When the (110) surface plane of Ga2GeS (I-42d) (4.0 Å thick film) is calculated with PBEsol+D3, the CBM depth below vacuum is 3.7 eV. When the (100) surface plane of MgH2OCl2 (Pnma) (13.2 Å thick film) is calculated with TPSS, the CBM depth below vacuum is 2.1 eV. We ran DFT-PBEsol on the (100) surface of Ba2MgS2I2 (I4/mmm) (5.0 Å film) and found that its CBM depth below vacuum is 2.5 eV. When the (110) surface of Mg2Si3O8 (C2/m) (4.7 Å film) is calculated with DFT-r2SCAN, the CBM depth below vacuum is 3.2 eV.